DFT results

With revTPSS, we obtain for Fe2BP3O12 (P63/m) an a of 8.096 Å and a lattice parameter c of 7.482 Å. Experiment gives it a = 8.031, c = 7.409 Å (hexagonal).